First-principles data

Task: estimate the r2SCAN+rVV10 result for glassy C-B-N (20 at.% B and 17 at.% N, balance C, density 2.877 g/cm³) (remark: a learned potential made the glass).
Answer: mean coordination number (MCN) 3.44, mean bond distance 1.510 Å, energy of formation ΔEf 0.231 eV/atom and pressure P 9.2 GPa